Simulation summary

We ran PBEsol on r2SCAN+rVV10 geometries on a short-circuited SrMoO3(001)/wurtzite AlN(0001)/SrMoO3(001) capacitor with SrO-terminated electrodes (8 cation planes thick, cubic perovskite SrMoO3 strained to fit the film, single domain) (remark: the same calculation in r2SCAN+rVV10 missed its lab check; an electrode reconstructed; an interface reacted; sensitive to spin; includes any change in the interface's bonding) and found that its switching-induced shift of the electron injection barrier (P away from minus toward the electrode) is 3.21 eV.

We ran HSE06-D3//r2SCAN+rVV10 on SiMe3(NMe2) adsorbed on β-Si3N4(0001) with 6.0 OH and 6.0 NH per nm² (coverage 0.67 per nm², intact) (remark: not checked against measurements; the surface is metastable, as it has a lower form) and found that its E_ads (negative for stable adsorption) is -0.99 eV.

When the gas-phase reaction SbH2(OSiMe3) → SbH + SiMe3(OH) is calculated with transition-state theory on r2SCAN-D4//PBE0-D3(BJ) (remark: not checked against measurements; the products need a change of spin), the log10 k∞ (s⁻¹) at 200 °C is -8.3, the log10 k∞ (s⁻¹) at 300 °C is -4.5 and the log10 k∞ (s⁻¹) at 400 °C is -1.8.

When the splitting of adsorbed O2 into 2 adsorbed oxygen atoms on the iridium (111) surface carrying 2.9 CH2CHCH2 species per square nanometer (slab cell with a surface area of 1.03 nm²) is calculated with harmonic transition-state theory on rev-vdW-DF2 (remark: this method missed its lab check on clean surfaces' barriers), the log10 k_fwd (s⁻¹) at 200 °C is 12.4, the log10 k_fwd (s⁻¹) at 300 °C is 12.5, the log10 k_fwd (s⁻¹) at 400 °C is 12.6 and the log10 of the reverse rate coefficient in s⁻¹ per surface site at 300 °C, for unit coverages of the reacting species is -7.7.

When the gas-phase abstraction Ti(N(CH3)2)4 + OH → Ti(CH3NCH2)(N(CH3)2)3 + H2O is calculated with PBE0-D3(BJ)//ωB97X-D3(BJ) (remark: the same calculation in ωB97M-V missed its lab check on transition metals' reaction enthalpies), the reaction enthalpy ΔH_r (298 K) is -118.6 kJ mol⁻¹.

We ran r2SCAN+rVV10 on one H2 molecule in a-ZrO2 (remark: not checked against measurements; a learned potential made the glass; for the intact gas, which may also react with the glass; in some cells the gas reacts beyond the saddle, or a lower path may be missing) and found that its median activation energy of permeability for 5 model cells (peak of the lowest-barrier path across the glass, gas-phase reference) is 2.02 eV, its E_perm incl. ZPE (top of easiest path through the glass vs. free gas, median of 5 cells) is 2.20 eV, its median E_a for diffusion (highest transition state on the easiest route through the glass vs. the most stable site, n = 5 cells) is 1.73 eV and its migration energy E_m including zero-point energy (highest point of the easiest path across the glass, relative to the most stable site, 5-cell median) is 1.77 eV.

When gaseous MnCp(CO)2(PH3) is calculated with PBE0-D3(BJ), the permanent electric dipole moment is 3.38 D, the highest occupied molecular orbital (HOMO) energy is -6.19 eV, the calculated ΔE_HOMO-LUMO is 5.61 eV, the zero-point vibrational energy is 345.7 kJ mol⁻¹, the S⦵(298 K) is 445 J/(mol K) and the wavenumber of the strongest IR-active mode in the harmonic approximation is 2022 cm⁻¹.

When a N dopant on an O site neighboring H at an interstitial site in magnesium oxide (charge 0, atom: O with 6 Mg at 2.02 to 2.12 Å, 3.7 Å from the defect) is calculated with r2SCAN ΔSCF (remark: such values missed their lab check), the O 1s core-level shift (CLS) referenced to the ideal bulk crystal is 0.10 eV, the O 1s initial-state CLS vs. defect-free bulk is 0.08 eV and the final-state term of the O 1s CLS (referenced to the defect-free bulk) is 0.02 eV.

When an O atom (neighbours Zn at 1.95 Å (which has 4 O), Zn at 2.03 Å (5 O), In at 2.11 Å (4 O), In at 2.23 Å (6 O); 3.04 Å from the defect) at an O vacancy (charge +1; the missing O was bonded to 2 In and 2 Zn; nearest metals In at 2.0 Å, Zn at 2.3 Å, Zn at 2.5 Å, In at 2.7 Å and Zn at 3.2 Å) in amorphous In-Zn oxide (In:Zn = 1:2) is calculated with HSE06 on r2SCAN geometries (remark: not checked against measurements; a learned potential made the glass; it may ionize in a larger cell; this form is never the stable one in HSE06), the A_iso(¹⁷O) is -54.7 MHz, the smallest-magnitude principal component of the oxygen-17 hyperfine interaction is -43.0 MHz, the principal ¹⁷O hyperfine coupling constant of intermediate magnitude is -43.3 MHz and the principal ¹⁷O HFCC (largest in magnitude) is -77.9 MHz.

We ran ωB97M-V//r2SCAN+rVV10 on tricarbonyl(trimethylenemethane)ruthenium adsorbed on a full inhibitor layer of (3-aminopropyl)triethoxysilane (bound by APTES + H* → SiC7H18NO2* + C2H6O; 1.4 per nm²) on amorphous SiO2 with 4.1 OH per nm² (1.45 nm² cell) (remark: not checked against measurements; one patch of a glass that a learned potential made; the slab has a lower form) and found that its molecular ΔE_ads (negative for binding) is -0.67 eV.

When an antiparallel vdW heterojunction of 1L HfS2 on 1L ZrS2 during interlayer slip from AbC-AcB to AbC-BaC (site order bottom to top, uppercase = anion, coherently strained layers) is calculated with rev-vdW-DF2 (remark: not checked against measurements; sensitive to the choice of valence shells), the interlayer binding energy (in AbC AcB stacking) is 17.98 meV/Å², the sliding barrier (out of AbC AcB stacking) is 13.00 meV per unit cell, the sliding barrier per area (out of AbC AcB stacking) is 1.135 meV/Å², the sliding barrier (out of AbC BaC stacking) is 10.55 meV per unit cell and the peak interlayer shear stress (out of AbC AcB stacking) is 263 MPa.

We ran PBEsol + non-self-consistent spin-orbit coupling on rescaled r2SCAN geometries on a substrate-free layer, 1.02 nm thick, parallel to the (100) plane of ruthenium monosilicide in Pm-3m (conduction along [010] at 300 K, 7 layers of atoms, each face ending in silicon) (remark: not checked against measurements; functionals differ widely on its moments) and found that its ballistic electrical conductance per unit width with a rigid -0.2 eV shift of the Fermi level is 9.38 G₀/nm, its ballistic electrical conductance per unit width with a rigid -0.1 eV shift of the Fermi level is 11.0 G₀/nm, its ballistic electrical conductance per unit width with a rigid +0.1 eV shift of the Fermi level is 10.9 G₀/nm and its ballistic electrical conductance per unit width with a rigid +0.2 eV shift of the Fermi level is 10.4 G₀/nm.